Task: estimate the PET-OMat-S (machine-learned potential) result for ordered Cs0.5Rb0.25K0.25CdP (C2/m) (under biaxial strain of -2% in the (010) plane).
Answer: volume per atom 31.0 Å³ per atom

Task: estimate the LDA result for CuO (Cmce) (Cmc21 symmetry before relaxation) (remark: doubtful: differences from other cells or methods may come from unequal k-meshes, smearings or other settings).
Answer: N(E) within ~0.2 eV of EF 0.852 states/eV per atom